DFT-LDA predicts that a substitutional Sn impurity at the Al site (site 1 of 2) in Sc9Al3O2 (P-3m1) (1/6 substitution) has an average DOS within approximately ±0.4 eV of the Fermi level of 0.874 states/eV per atom.